| Formula | System | Functional | Remark | Most stable charge state from the VBM to the CBM of 4H-SiC [e] |
|---|---|---|---|---|
| a C dangling bond (backed by three Si) with added Cl near the interface of SiO2 on the polar faces of 4H-SiC | 1.0 Å into the 4H-SiC from interface 2, the C face, (000-1), of 4H-SiC against SiO2 | DFT (r2SCAN) | one site in one model; shallow levels aren't counted; a lower structure may be missing | 0.00 |